With r²SCAN+rVV10//rev-vdW-DF2, we obtain for the surface reaction N$_2$O(ads) → NO(ads) + N(ads) on Ru(0001) precovered with 1.9 ethylcyclopentadienyl groups per nm² (1.59 nm² of surface per periodic cell) (remark: not checked against measurements) a reaction energy with each species adsorbed separately of -1.84 eV.